[r2SCAN+rVV10] α-cristobalite SiO2(101) surface with 4.9 single silanols/nm², etch step (*O)3SnF + HF(g) → (*O)2SnF2···*OH (HF adding across the Sn-O back bond; Sn in place of the reacting Si atom), 1.63 nm² cell (remark: this method missed its lab check on barriers; a lower adsorbed state, with the proton already passed, may exist): activation barrier (from the adsorbed state) = 0.30 eV